| Compound | System | Method | Remark | BDE at 0 K [eV] |
|---|---|---|---|---|
| gas-phase dissociation AlMe(iPr) → Al(iPr) + CH3 | - | ωB97M-V//ωB97X-D3(BJ) | not checked against measurements | 1.80 |
| the gas-phase dissociation ZrCl3(OSiH3) → ZrCl2(OSiH3) + Cl | - | ωB97M-V//ωB97X-D3(BJ) | not checked against measurements | 4.96 |
| the gas-phase dissociation Al(tBu)2 → Al(tBu) + tBu | - | CCSD(T)//ωB97X-D3(BJ) | not checked against measurements | 1.37 |
| gas-phase dissociation Hf(tBu)Cl3 → HfCl3 + tBu | - | B2GP-PLYP-D3(BJ)//ωB97X-D3(BJ) | not checked against measurements | 3.07 |
| dissociation of TiHF2 into TiF2 and H in the gas phase | - | CCSD(T)//ωB97X-D3(BJ) | not checked against measurements | 2.86 |
| the gas-phase dissociation GaMe2(O2CH) → GaMe(O2CH) + CH3 | - | CCSD(T)//ωB97X-D3(BJ) | not checked against measurements | 3.38 |
| gas-phase dissociation Te(SiMe3)2 → Te(SiMe3) + SiMe3 | - | ωB97M-V//ωB97X-D3(BJ) | not checked against measurements | 2.98 |
| gas-phase dissociation InMeBr2 → InMeBr + Br | - | ωB97M-V//ωB97X-D3(BJ) | not checked against measurements | 3.38 |
| gas-phase dissociation SnMe2I → SnMeI + CH3 | - | B2GP-PLYP-D3(BJ)//ωB97X-D3(BJ) | not checked against measurements | 1.30 |
| gas-phase dissociation ZrCl4(py) → ZrCl3(py) + Cl | py: pyridine | ωB97M-V//ωB97X-D3(BJ) | not checked against measurements | 4.64 |
| gas-phase dissociation Se(OEt) → Se + OEt | - | ωB97M-V//ωB97X-D3(BJ) | not checked against measurements; a structure keeps a stray imaginary mode | 2.33 |
| the gas-phase dissociation ZnCl(StBu) → Zn(StBu) + Cl | - | B2GP-PLYP-D3(BJ)//ωB97X-D3(BJ) | not checked against measurements | 4.44 |